First-principles data

compound	symmetry	system	theory	remark	volume [Å3/atom]
Sn3Ge3Si2	Pmm2	-	DFT (PBEsol)	-	26
W4SeS7	Cm	-2% biaxial strain in the (100) plane	GFN1-xTB (tight binding)	doubtful: it relaxed to a cell whose proportions differ from the given one's by over 8%	17